DFT results

Task: estimate the sX-LDA result for orthorhombic HRhS2 (Pmn2_1) (ε_biax = -0.8% in the (010) plane) (remark: doubtful: the k-points may have missed a band edge, or a crossing of bands).
Answer: calculated bandgap 1.39 eV

Task: estimate the r2SCAN result for monoclinic AgAsGa3PSe2 (P2) (atomic ordering with P2 symmetry).
Answer: calculated bandgap 0.71 eV

Q: What does r2SCAN give for tetragonal GaGeKO4 (I-4) (I-4 configuration, 100% heteroatomic pairs)?
A: The calculated bandgap is 4.18 eV.

Q: What does HSE06 give for monoclinic As5Ga6N2Sb (Cm)?
A: The calculated bandgap is 0.51 eV.